Computed values

GaAs, doped with 10^15.4 cm⁻³ Mg, grown at 625 °C with anion share 0.5 and 10^−1 bar of hydrogen, annealed at 450 °C | VASP (PBEsol with hybrid band edges) | log10 p (cm^-3) 15.40 | decimal logarithm of the compensation charge density in cm⁻³ 12.21 | dopant supersaturation -0.852 eV
PdTl intermetallic (space group No. 221) | r2SCAN+rVV10 | E_f -0.17 eV atom⁻¹
Cu3Al2Se4Br (space group No. 119) | HSE06+D3 | calculated direct band gap 2.03 eV | density 5.01 g/cc | decomposition energy (negative if stable) 29 meV atom⁻¹
Ga2Al2SeS5 (space group No. 26) | optB86b-vdW | V/N 20.2 Å^3/atom
F–Si–O–Si(CH2)(O)–NH2 surface dimer (ε = +0.1%) | VASP (PBE, half hole) | N 1s core-level shift 0.80 eV | Si 2p chemical shift for the left atom 2.10 eV
Pb2GaF7 (lead gallium fluoride) (space group No. 2) | r²SCAN | magnetic moment per atom 0.00 Bohr magnetons per atom
β1-NdMg3, H interstitial defect | r²SCAN (remark: 4f moments left out) | H–host binding energy for a single guest atom 0.20 eV | relaxation volume of one H interstitial -0.6 Å^3 | net spin moment change of the simulation cell after inserting one hydrogen atom 0.00 μ_B
Pt3Au overlayer on Ir(111) (+2% strain, 120 °C) | RPBE energies in a Boltzmann average over cells with 0 to 3 CO | fractional coverage of CO 0.25 ML
ZnGaON (space group No. 26) | r2SCAN+rVV10 | E_f -1.12 eV atom⁻¹
SrMo2N3 (space group Cmmm), (001) surface | r2SCAN+rVV10 (remark: perhaps lowered by a distortion) | surface energy σ 1.13 J/m²
Cu2ZrGa intermetallic (space group No. 225) | GGA-PBE | E_f -0.30 eV atom⁻¹
ZrNBr (space group Pmmn), (001) surface | r2SCAN+rVV10 | electron affinity (semilocal DFT) 4.48 eV | ionization energy (IE) calculated with a semilocal XC functional 6.69 eV